First-principles data

| Compound | Space group | Case | Method | Result | measured |
|---|---|---|---|---|---|
| F<sub>25</sub>Li<sub>2</sub>Mg<sub>22</sub>N<sub>7</sub> | P4/mmm, No. 123 | gap: HSE06 | the Bethe-Salpeter equation (on r2SCAN's bands) | BSE binding energy of the lowest singlet exciton 0.810 eV; first bright exciton's total oscillator strength 0.54 per nm³; lowest bright exciton oscillator strength for optimally polarised light 0.8 per nm³; energy of the lowest singlet exciton relative to the lowest triplet 76.1 meV | - |
| ordered Mg<sub>0.75</sub>Zn<sub>0.25</sub>O | Cm, No. 8 | - | the Bethe-Salpeter equation (on r2SCAN's bands) | BSE binding energy of the lowest singlet exciton 0.431 eV; energy of the first non-dark singlet exciton relative to the lowest singlet 431 meV | - |
| scandium aluminate perovskite | Pnma, No. 62 | - | the Bethe-Salpeter equation (on r2SCAN's bands) | BSE binding energy of the lowest singlet exciton 0.919 eV; first bright exciton energy above S<sub>1</sub> 94 meV; energy of the first non-dark singlet exciton relative to the lowest singlet 94 meV; energy of the lowest singlet exciton relative to the lowest triplet 104.0 meV | - |
| BaI2 | P42/mnm | - | the Bethe-Salpeter equation (on r2SCAN's bands) | BSE binding energy of the lowest singlet exciton 0.966 eV; first bright exciton energy above S<sub>1</sub> 177 meV; energy of the first non-dark singlet exciton relative to the lowest singlet 177 meV; first bright exciton's total oscillator strength 0.12 per nm³; lowest bright exciton oscillator strength for optimally polarised light 0.2 per nm³; energy of the lowest singlet exciton relative to the lowest triplet 57.3 meV | - |
| CdCl<sub>2</sub> (cadmium chloride) | P4<sub>2</sub>/mnm, No. 136 | gap: HSE06 | the Bethe-Salpeter equation (on r2SCAN's bands) | BSE binding energy of the lowest singlet exciton 0.354 eV; first bright exciton energy above S<sub>1</sub> 345 meV; energy of the first non-dark singlet exciton relative to the lowest singlet 345 meV; energy of the lowest singlet exciton relative to the lowest triplet 39.6 meV | CdCl2 (R-3m): exciton binding energy 0.5 eV |
| Cs<sub>8</sub>I<sub>8</sub>O<sub>48</sub>PoSn<sub>7</sub> | P3, No. 143 | - | the Bethe-Salpeter equation (on r2SCAN's bands) | BSE binding energy of the lowest singlet exciton 0.781 eV; energy of the lowest singlet exciton relative to the lowest triplet 340.1 meV | - |
| sodium lithium lead chloride NaLi<sub>6</sub>Pb<sub>8</sub>Cl<sub>24</sub> | C2, No. 5 | - | the Bethe-Salpeter equation (on r2SCAN's bands) | BSE binding energy of the lowest singlet exciton 0.586 eV; energy of the lowest singlet exciton relative to the lowest triplet 56.6 meV | - |
| beta-sodium aluminate | - | - | the Bethe-Salpeter equation (on r2SCAN's bands) | BSE binding energy of the lowest singlet exciton 0.977 eV; energy of the first non-dark singlet exciton relative to the lowest singlet 415 meV; energy of the lowest singlet exciton relative to the lowest triplet 159.5 meV | - |
| AgBa<sub>23</sub>O<sub>48</sub>TcW<sub>7</sub> | F-43m, No. 216 | - | the Bethe-Salpeter equation (on r2SCAN's bands) | BSE binding energy of the lowest singlet exciton 0.625 eV; energy of the lowest singlet exciton relative to the lowest triplet 461.3 meV | - |